* titanium zirconium sulfide (TiZrS₄) (space group P3m1), ε_[112̄0] = -1.5%, uniaxial: PBE+D3(BJ) (remark: without LO-TO splitting) top optical phonon 370 cm-1
* W2SnS6 (space group P3m1), +6.75% shear strain between [1-100] and [11-20]: r²SCAN+rVV10 density of states within about 0.2 eV of the Fermi level 0.053 states/eV per atom
* lanthanum yttrium tantalum oxide (LaYTa₂O₈) (space group C2): SevenNet-0 (machine-learned potential) shear modulus (Hill average) 55.65 GPa, Young's modulus (Hill average) 146.5 GPa
* zirconium sulfide (Zr₃S₄) (space group Cmmm), biaxial ε∥ = +3%, (100) plane: LDA (remark: doubtful) energy relative to the unstrained cell 18.76 meV/atom
* Hg₅S₃Se₂ (space group Cm): Stillinger-Weber (force field) shear modulus (Hill average) 21.85 GPa, Young's modulus (Hill average) 58.58 GPa
* scandium tantalum oxide (ScTaO₄) (space group Pc): vdW-DF-C09 (remark: doubtful) hole mass (harmonic mean over directions) 4.308 m_e
* HgCd₄S₃Se₂ (space group R3m): MACE-MPA-0 (machine-learned potential) elastic constant C44 11.35 GPa, Poisson's ratio (Hill average) 0.368, longitudinal speed of sound in a polycrystal 3.411 km/s, transverse speed of sound in a polycrystal 1.558 km/s, elastic Debye temperature 172.1 K
* lead antimonide (PbSb) (space group I4̄m2): MACE-MPA-0 (machine-learned potential) volume 31 Å³/atom
* Sn₄S₅Te₂Se, atomically thin sheet: PBEsol density of states within about 0.2 eV of the Fermi level 0.172 states/eV per atom
* HfSn3O8 (space group C222), -2.25% biaxial strain in the (001) plane: PBEsol volume 14 Å³/atom
* hafnium niobium nitride (Hf₄NbN₅) (space group I4/mmm): MACE-MPA-0 (machine-learned potential) energy of formation -1.7 eV/atom
* yttrium vanadium sulfide (YVS₆), atomically thin sheet: PBEsol (remark: not the ground state; doubtful) work function 5.8 eV